Q: What does HSE06+D3 give for rhombohedral InGeTe₃ (space group R3̄)?
A: The volume is 32.0 Å³ per atom.

Q: What does vdW-DF-C09 give for a (001) slab of orthorhombic ScPdP (space group Pnma) (slab thickness = 11.2 Å)?
A: The computed band gap is 0.00 eV.

Q: What does HSE03+SOC give for a (112̄0) slab of trigonal TiNbMo (space group P3m1) (slab thickness = 8.9 Å)?
A: The work function is 4.50 eV.

Q: What does PBEsol give for the Vac_{Mo} (q = 0) defect (site 1 of 4) in cubic TaMo₁₅ (space group Pm3̄m) (supercell of 32 atoms)?
A: The density of states within about 0.4 eV of the Fermi level is 0.637 states/eV per atom.

Q: What does PBEsol give for a (112̄0) slab of trigonal BaRhBiO₆ (space group P312) (slab thickness = 8.1 Å)?
A: The ionization energy is 6.02 eV.

Q: What does MACE-MPA-0 (machine-learned potential) give for monoclinic Ca₂AgGaN (space group P2₁/m) (remark: without LO-TO splitting)?
A: The highest zone-center phonon is 466 cm⁻¹.

Q: What does r2SCAN give for rhombohedral ZrMnZnCu₃ (space group R3m)?
A: The volume is 14.1 Å³ per atom.

Task: estimate the MS0 result for Au substituting for Zn (site 2 of 5) in Ca2NiZn7 (space group C222) (1 in 21) (remark: doubtful).
Answer: density of states within about 0.4 eV of the Fermi level 0.447 states/eV per atom